Simulation summary

Q: What does DD-PBE0 give for InAlCl6 (C2) (+0.5% uniaxial strain along [100])?
A: The calculated smallest direct gap is 6.714 eV and the median ħω of optical transitions is 12.50 eV.

Q: What does hybrid DFT (HSE06) give for WAlO4 (No. 12)?
A: The shortest bond length from Al to its first coordination sphere is 1.886 Å and the largest Al–ligand distance in the first coordination shell is 1.912 Å.

Q: What does rVV10 give for C4N5Se3 (No. 2) (biaxial ε∥ = +1%, (001) plane)?
A: The atomic volume is 14.8 A^3/atom.

Task: estimate the evGW@r2SCAN result for C6H8B2O4 (No. 2) (biaxial ε∥ = +1.2%, (010) plane).
Answer: calculated smallest direct gap 6.649 eV

Q: What does rVV10 give for C11H17NO3 (No. 1) (-1.5% [001] uniaxial strain)?
A: The largest H–ligand distance in the first coordination shell is 1.105 Å and the mean transverse strain ε_trans is 0.416 %.

Q: What does DFT (PBEsol) give for IrPTe (No. 31)?
A: The Hill shear modulus is 91.44 GPa, the aggregate Young's modulus Y (VRH) is 231.4 GPa, the VRH Poisson's ratio is 0.265, the longitudinal sound speed in the polycrystalline material is 5.286 km s⁻¹ and the transverse sound velocity vt of the polycrystalline aggregate is 2.988 km s⁻¹.

Task: estimate the PBEsol+DMFT result for Ni2CuAuS8 (No. 12).
Answer: max. long-lived d moment (PM state) 0.163 μB, largest equal-time local magnetic moment of any d shell 1.114 μB and quasiparticle mass renormalization 1.184

Task: estimate the DFT (LDA) result for Cd3Be5S4Se4 (No. 156) (external pressure of 8 GPa).
Answer: calculated energy gap 0.46 eV

Q: What does PBEsol+SOC give for CoAu5 (P4/mmm)?
A: The magnetic moment per atom is 0.30 Bohr magnetons per atom.

Q: What does HSE06+D3 give for C2H6Mg (No. 14)?
A: The average Mg-site bond length (2 nearest neighbors) is 2.187 Å.

Task: estimate the DFT (r2SCAN) result for Ba4Ir2AuZn (P-6m2).
Answer: D_calc 6.519 g/cm3, mean nearest-neighbour (NN) spacing 2.973 Å, lattice parameter a 4.535 Å, unit-cell parameter c 17.11 Å and average Ir-site bond length (3 nearest neighbors) 2.618 Å

Q: What does DFT (r2SCAN) give for Fe2Rh3Pt2Ni (No. 25) (at the lattice parameters of Fe2Co3Pt2Ni)?
A: The spin polarisation of the electronic states near the Fermi level is -19.29 % and the maximum spin magnetic moment on a single atom is 3.103 μB.

Q: What does TPSS give for LaTa2Ge2 (No. 139) (remark: doubtful: it includes the strain energy of another functional's geometry)?
A: The E_form is -0.55 eV/atom.

Q: What does HSE06+D3(BJ) give for C3H3IO2 (Cmce)?
A: The calculated energy gap is 3.77 eV.

Q: What does PET-OMat-S (machine-learned potential) give for B2Al4Sb3As3 (P3m1)?
A: The atomic volume is 22.9 A^3/atom.

Q: What does PET-OMAD-S (machine-learned potential) give for K2ZrTiO6 (No. 8) (-0.8% [100] uniaxial strain)?
A: The atomic volume is 13.1 A^3/atom.

Q: What does DFT (PBEsol) give for Ni7AgIn4 (Imm2)?
A: The atomic volume is 14.1 A^3/atom.

Q: What does DFT (PBEsol) give for Mg4CeNdSi4 (No. 139) ([110], [001] shear strain component = +2.25%)?
A: The electronic density of states near the Fermi level (within about 0.2 eV) is 1.194 states/eV per atom, the spin polarisation of the electronic states near the Fermi level is 65.94 %, the maximum spin magnetic moment on a single atom is 3.275 μB, the elastic strain energy is -1.275 meV per atom and the τ is 1.017 GPa.

Task: estimate the DFT (PBEsol) result for Ti5Al2C3 (R-3m).
Answer: E_form -0.81 eV/atom

Q: What does DFT (PBEsol) give for LuSF (R-3m) (+1.12% shear strain between [0001] and [11-20]) (remark: doubtful)?
A: The conduction-band effective mass is 0.52 m_e.

Q: What does DFT (r2SCAN) give for Ba2BiAsO6 (No. 148) (at the lattice parameters of Ba2BiSbO6) (remark: doubtful)?
A: The Debye characteristic temperature from elastic data is 356.4 K.

Q: What does MS0 give for MgLaCo2Sb2 (P-3m1)?
A: The E_form is -0.48 eV/atom.

Q: What does GFN1-xTB (tight binding) give for ZrWS3Se (No. 6) (remark: doubtful: it relaxed to a cell whose proportions differ from the given one's by over 8%)?
A: The atomic volume is 19.8 A^3/atom.

Q: What does PBE0 give for InAlWO6 (No. 163)?
A: The calculated smallest direct gap is 5.054 eV.

Q: What does hybrid DFT (HSE06) give for Ta2Rh2In (No. 139)?
A: The electronic density of states near the Fermi level (within about 0.2 eV) is 0.401 states/eV per atom.

Task: estimate the PET-OMat-S (machine-learned potential) result for Fe4Pt5Ni (No. 123) (external pressure of 3 GPa).
Answer: atomic volume 13.6 A^3/atom

Q: What does MACE-MPA-0 (machine-learned potential) give for Co3Al2 (No. 166) (remark: without LO-TO splitting)?
A: The top zone-centre optical mode is 349 cm^-1.

Q: What does HSE06+BSE give for LiAgWO4 (No. 82)?
A: The EB of the lowest-lying direct exciton is 1.338 eV, the lowest optically allowed excitonic transition energy is 3.499 eV and the BSE refractive index at 589 nm is 1.967.

Task: estimate the r2SCAN+rVV10 result for Ti8Si2C3N (No. 8) ([001], [010] shear strain component = +4.5%).
Answer: electronic density of states near the Fermi level (within about 0.4 eV) 0.438 states/eV per atom, elastic strain energy 12.22 meV per atom and τ 6.983 GPa

Q: What does r2SCAN+D3(BJ) give for CaBi4O6Br2 (No. 139)?
A: The E_form is -1.63 eV/atom.

Q: What does optB88-vdW give for Pt2In (No. 194) (remark: doubtful: it includes the strain energy of another functional's geometry)?
A: The E_form is -0.31 eV/atom.

Q: What does hybrid DFT (HSE06) give for KCrOsO6 (No. 149)?
A: The magnetic moment per atom is 0.33 Bohr magnetons per atom.